Computed values

SiO2 on Si(001) (model 2), O atom (bonded to 2 Si at 1.62 to 1.64 Å with an angle of 130°; 2.6 Å from the defect's centre; 0.2 Å into the Si from the interface) at interstitial H (charge 0; spin moment 1 μB; 1.9 Å into the Si from the interface) in a stack
functional: r2SCAN ΔSCF on HSE06 geometries
remark: atoms' shifts narrowly missed their lab check; one small model of the interface; the mean of any spin-split line; includes this model's interface dipole
O 1s chemical shift from the average binding energy in the bulk-like region of the amorphous SiO2 in the absence of the defect: -1.41 eV